Simulation summary

When Pb substituting for Si (site 3 of 4) in SnSi7Ge8 (P-4m2) (1 in 14) is calculated with PBEsol, the substitution energy is 0.91 eV.
We ran SevenNet-0 (machine-learned potential) on Zn replacing Al (5-fold site) in orthorhombic Al3InLa2Pd4 (C222, orthorhombic) (1 in 9) (remark: doubtful) and found that its substitution energy is 0.60 eV.
We ran r2SCAN on Se replacing vanadium in tetragonal O6V2W (P4_2/mnm, tetragonal) (1 in 8) and found that its substitution energy is 7.00 eV.
When Sn replacing Te in stannite Cu2SiTe4Zn (I-42m, tetragonal) (1 in 16) is calculated with r2SCAN+D3(BJ)-ATM, the substitution energy is 1.79 eV.
We ran PBEsol on Ga replacing In in chalcopyrite AgInS2 (1 in 10) and found that its substitution energy is -0.33 eV.
When Na replacing Ta in D022 Al3Ta (I4/mmm, tetragonal) (1 in 9) is calculated with PET-OMAD-S (machine-learned potential), the substitution energy is 2.28 eV.
When S substituting for Se (site 1 of 3) in MgZr4Se8 (C2/m) (1 in 16) is calculated with PET-OMAD-S (machine-learned potential), the substitution energy is -0.41 eV.
When Na replacing Ba (12-fold site) in rhombohedral Ba3O9Ti4 (R-3m, rhombohedral) (1 in 6) is calculated with GAM (remark: doubtful: it includes the strain energy of another functional's geometry), the substitution energy is 0.81 eV.
When Ge replacing Al in tetragonal AlIr3V2 (P4/mmm, tetragonal) (1 in 4) is calculated with HSE06, the substitution energy is 1.62 eV.
When Pb replacing In (site 2 of 2) in orthorhombic CdIn2Se4 (Fmm2, orthorhombic) (1 in 8) is calculated with HSE06 (remark: doubtful: it includes the strain energy of another functional's geometry), the substitution energy is 1.60 eV.
When Sn replacing Mg in tetragonal MgMnP (P4/nmm, tetragonal) (1 in 8) is calculated with HSE06 (remark: doubtful), the substitution energy is 2.06 eV.
We ran HSE06 on Li substituting for Ag (site 3 of 4) in Pt3Ag2 (P1) (1 in 12) (remark: doubtful: it includes the strain energy of another functional's geometry) and found that its substitution energy is -1.33 eV.